Computed values

Ba2Nb2O8Sr (R-3m) was studied in r²SCAN+D3(BJ) (remark: doubtful: it includes the strain energy of another functional's geometry), where its E_form equals -3.16 eV atom⁻¹.

Within DD-r²SCANH+SOC, Cl6Cs2InLi (P-3m1) (-0.75% uniaxial strain along [1-100]) is found to have a calculated VBM–CBM gap of 7.16 eV.